DFT results

W3MoO12 (Pmm2), neutral O vacancy (site 1 of 5), 32-atom cell, from the pure elements; DFT (PBE); formation energy: 3.1 eV